Nb2SrK2O7 (I4/mmm, no. 139) by PBEsol → harmonic mean of the directional hole effective masses 1.883 m_e, shear modulus (VRH average) 57.97 GPa, VRH Young's modulus 146.5 GPa, C11 281.8 GPa, C12 52.24 GPa
BaLi2AsP (I4mm, no. 107) by SCAN → harmonic mean of the directional hole effective masses 0.436 m_e
SnRhTiLi (F-43m, no. 216) by MGGAC (remark: doubtful) → harmonic mean of the directional hole effective masses 0.944 m_e
CdMgSSe (R3m, no. 160) by vdW-DF-C09 → harmonic mean of the directional hole effective masses 0.421 m_e
KTlZn2As2 (P-3m1), on the lattice of KTlZn2P2 by SCAN → harmonic mean of the directional hole effective masses 0.153 m_e
Cu3KRb2P2 (R-3m, no. 166) by r²SCAN+D3(BJ) → harmonic mean of the directional hole effective masses 1.177 m_e
CdS (P3m1, no. 156), using the HgS cell parameters by r2SCAN → harmonic mean of the directional hole effective masses 0.379 m_e; vs experiment: unstrained CdS (P63mc): hole mass 0.8 m_e (300 K)
In3GaTa4O16 (C2), on the lattice of In3GaV4O16 by r2SCAN → harmonic mean of the directional hole effective masses 2.378 m_e